Calculated properties

* Zr2InC MAX phase, aluminum dopant on an indium site (AlIn), 1/8 substitution: DFT-PBEsol lattice constant a 3.326 Å, lattice constant c 14.88 Å, mean distance from the doped site to its 12 nearest neighbours 3.222 Å, change in volume per atom -0.601 %
* BeTiB (space group P-6m2): DFT-PBE lattice constant a 3.275 Å, lattice constant c 3.153 Å
* In2NAs (space group P3m1), cadmium dopant on an indium site (CdIn) (4-fold site), doped with 5.56% cadmium: DFT-PBE lattice constant a 3.899 Å, lattice constant c 6.717 Å, mean distance from the doped site to its nearest neighbour 2.194 Å, change in volume per atom -0.733 %
* Ti5C2N3 (space group C2/m): DFT-r2SCAN lattice constant a 10.00 Å, lattice constant b 3.015 Å, lattice constant c 7.401 Å